First-principles data

When cubic KSrSb in F-43m, cubic is calculated with vdW-DF2, the volume is 45 Å³ per atom.